Calculated properties

According to r²SCAN+rVV10, SrPb2O2Te in P21/m has a calculated least direct gap with spin-orbit coupling of 1.45 eV.